[M06-SX] Mn2BaNAs [I4mm, #107]: maximum site-projected spin moment = 3.728 μB
[GGA-PBEsol] TiCrSi3C5 [P3m1, #156], +0.5% biaxial strain in the (0001) plane: maximum site-projected spin moment = 1.698 μB, strain energy E_s = 0.736 meV atom⁻¹, mean in-plane stress (negative in compression) = 2.153 GPa
[r²SCAN+rVV10] rhombohedral bismuth iron oxide: maximum site-projected spin moment = 3.874 μB [observed: ordered moment 3.7 μB (perovskite, for Fe, neutron diffraction)]
[optB88-vdW] Fr2MoAgCl6 [Fm-3m], on the lattice of Fr2MoAgBr6: maximum site-projected spin moment = 2.550 μB
[optB88-vdW+U] SrCuO6I [P312], -0.75% uniaxial strain along [1-100]: maximum site-projected spin moment = 0.903 μB
[r²SCAN+SOC] NiCoLa2O6 [R-3, #148], +3.6% shear strain between [11-20] and [1-100]: maximum site-projected spin moment = 1.430 μB, maximum absolute local orbital moment = 0.068 μB
[GGA-PBEsol] Bi2CeLi3 [P-3m1, #164], -1.5% biaxial strain in the (10-10) plane: maximum site-projected spin moment = 0.925 μB, strain energy E_s = 2.769 meV atom⁻¹, mean in-plane stress (negative in compression) = -1.311 GPa
[GGA-PBEsol] NaCuAsO4 [I-4]: maximum site-projected spin moment = 0.616 μB
[r²SCAN+rVV10] MnAl2Te4 [I-42m], +3.38% shear strain between [001] and [110]: maximum site-projected spin moment = 4.465 μB, strain energy E_s = 2.278 meV atom⁻¹, σ_shear = 0.692 GPa
[HSE] FeBa2O2F2 [I4/mmm, #139], on the lattice of Sr2FeO2F2: maximum site-projected spin moment = 3.550 μB
[r²SCAN+rVV10] VMgI4 [R-3m, #166], +3.6% uniaxial strain along [11-20]: maximum site-projected spin moment = 2.822 μB
[DD-RSH-CAM] GdOF (gadolinium oxide fluoride) [P4/nmm, #129]: maximum site-projected spin moment = 6.983 μB
[PBEsol+SOC] KScMnCl6 [P312]: maximum site-projected spin moment = 4.436 μB, maximum absolute local orbital moment = 0.003 μB
[HSE] AlVO3 [R-3, #148]: maximum site-projected spin moment = 1.647 μB
[r²SCAN] RuNbK2O6 [P4/mmm, #123] (remark: doubtful): maximum site-projected spin moment = 1.538 μB
[r²SCAN] Sr2ZrMnO6 [Fm-3m] (remark: not the ground state): maximum site-projected spin moment = 2.596 μB
[GGA-PBEsol] VBaF6 [R-3m, #166]: maximum site-projected spin moment = 0.815 μB
[DFT-LDA] MnLaSbO6 [P312, #149], -2% biaxial strain in the (10-10) plane: maximum site-projected spin moment = 2.852 μB
[rVV10] CaFe2I6 [C2/m], on the lattice of PbFe2I6 (remark: doubtful: the cell isn't fully relaxed): maximum site-projected spin moment = 3.475 μB
[LAK] Fe2BaO6 [P-31m, #162] (remark: not the ground state): maximum site-projected spin moment = 2.713 μB
[HSE] RuFe2LaSr2O9 [P-3m1, #164]: maximum site-projected spin moment = 4.132 μB
[HSE] MoMnN2 [P6_3/mmc, #194] (remark: not the ground state): maximum site-projected spin moment = 4.332 μB
[LDA+U] CuZn2As2O8 [P-1]: maximum site-projected spin moment = 0.686 μB
[MN12-SX] VSe (vanadium(II) selenide) [P6_3/mmc, #194], +2% uniaxial strain along [0001] (remark: not the ground state): maximum site-projected spin moment = 2.640 μB